First-principles data

Na₅SrBr₇ (space group Cmcm) / r²SCAN+rVV10 / average Bader volume per Na atom: 9.4 Å^3 / average Bader volume per Sr atom: 19.7 Å^3 / average Bader volume per Br atom: 40.9 Å^3
La4RuPt (space group C2/c) / DFT-r2SCAN / calculated band gap in the presence of spin-orbit coupling: 0.00 eV
C₁₂H₁₀Br₂CdN₄S₂ (space group C2/c) / r²SCAN+rVV10 shifted to the HSE06 gap / RI at 589 nm (5° from the c axis): 1.86 / refractive index (589 nm, nearly ⊥ bc plane): 2.05 / refractive index for 589 nm light polarised parallel to the b-axis: 2.30
Zr₅AlSb₂ (space group I4/mcm) / DFT-r2SCAN / magnitude of the Sb quadrupole coupling constant: 157 MHz / highest nuclear quadrupole resonance frequency of antimony: 42.0 MHz
perovskite-type LuRh₃B / DFT-r2SCAN / number of electrons in occupied 2p states per B atom: 2.4 / band center ε_2p − EF of occupied B states: -4.48 eV
Sc₂O(TeO₃)₂ (space group C2/c) / DFT-r2SCAN / electron DOS effective mass: 5.7 m₀ / effective density of states in the conduction band at 300 K: 3.4e+20 cm^-3 / ΔE to next CB: 0.00 eV / effective mass of holes: 8.1 m₀ / hole DOS effective mass: 9.5 m₀ / effective density of states at the valence band edge at 300 K: 7.3e+20 cm^-3
Mg₅AgAu₂ (space group Pbam) / DFT-r2SCAN / mean Bader charge on magnesium atoms: 1.52 e / mean Bader charge on silver atoms: -2.24 e / mean Bader charge on gold atoms: -2.68 e
Fe₂WO₆ (space group Pnnm) / r²SCAN+U / B0: 138 GPa